Calculated properties

## InGaZnO₄ with an amorphous structure, O atom (bonded to 2 In and 1 Ga; 3.18 Å from the defect) at interstitial H (charge -1; as a hydroxyl; nearest metals Zn at 2.2 Å, Ga at 2.2 Å, Ga at 2.6 Å, Zn at 2.8 Å and In at 3.1 Å)
HSE06 on r2SCAN geometries results
remark: such values missed their lab check; a learned potential made the glass; metals trap two of the electrons, and in HSE06 such forms are almost never as stable as charge +1; includes a lasting rearrangement of the glass
quadrupole coupling C_Q of ¹⁷O: 5.55 MHz